Calculations on Sn₂GdLi (space group P4/mmm) with r2SCAN meta-GGA yield a highest magnetic moment on any atom of 7.21 μ_B, a saturation magnetization of 0.00 T, a magnitude of the spin polarization at the Fermi level of 0.00 % and a min(E_non-FM) − E_FM of -40 meV per magnetic atom.